r2SCAN+rVV10 gives CuGeAsTe (space group Pca21, no. 29) a mass per unit volume of 5.87 g cm⁻³, a ΔE vs. competing phases of 26 meV atom⁻¹ and a cohesive energy (E_coh) of 3.50 eV per atom.